DFT results

| compound | symmetry | case | method | remark | result | measured |
|---|---|---|---|---|---|---|
| W₃Re₂O₁₆ | C2, #5 | - | r2SCAN+U+rVV10 | - | energy of formation -1.94 eV per atom | - |
| α-dilithium oxide | - | - | HSEsol | - | calculated least direct gap 7.28 eV; density 2.13 g/cm³ | density = 2.01 g/cm³ (288 to 293 K) |
| Ti₃₆Si₁₇BiN₁₈ | P6̄m2, #187 | - | r2SCAN | - | bulk modulus 188 GPa | - |
| Ag₂Au₃Sc₅O₁₀ | C2/m, #12 | nitrogen dopant on an oxygen site (NO) | r2SCAN, against HSE06's band edges | - | dopant acceptor level above the valence-band top 0.62 eV; defect's deepest level, from the nearer band edge 0.62 eV | - |
| SrLa4O7 | C2/m | (11-1) surface | r2SCAN | - | surface energy 0.85 J/m² | - |
| Li₇SrCo₁₀Al₁₂ | P4/nmm, #129 | - | r2SCAN | - | energy of formation -0.36 eV per atom | - |
| Be₂NiAl₂GeO₈ | Pmc2₁, #26 | - | r2SCAN+U | - | shear modulus 137 GPa; Young's modulus 341 GPa | - |
| Rb3Nb8O12 | I4/mmm | - | PBEsol | - | volume 14.6 Å³ per atom | - |
| MgSnSe₃ | Fddd, #70 | - | r2SCAN+rVV10 | - | energy of formation -0.72 eV per atom | - |
| Mn₅Ti(PO₄)₆ | P1, #1 | neutral vacant manganese site (VMn), Mn-rich limit | r2SCAN+U | - | defect formation energy 5.56 eV | - |
| PtSi₁₅O₃₂ | C2/m, #12 | - | r2SCAN0 | - | volume 7.8 Å³ per atom | - |
| CaReO₄ | P2₁/c, #14 | (111̄) surface | r2SCAN | - | ionization potential 4.64 eV | - |
| BaZn₃(NH₂)₃F₅ | P1, #1 | - | HSE06 | - | calculated band gap 4.79 eV | - |
| Zr₃SiC₂ | P6₃/mmc, #194 | - | r2SCAN | - | energy of formation -0.92 eV per atom | - |
| La₁₂CoNi₉Ir₂Al₁₂ | Pm, #6 | (101̄) surface | r2SCAN | on the La3CoNi2 side of (10−1), C next to Co and La, H to Co | barrier to splitting gaseous CH4 in r2SCAN 0.28 eV; barrier to splitting adsorbed CH4 in r2SCAN 0.43 eV; transition-state energy for splitting CH4 in r2SCAN 0.28 eV | - |
| Zr3Si2As4 | Pmm2 | - | r2SCAN | - | bulk modulus 123 GPa | - |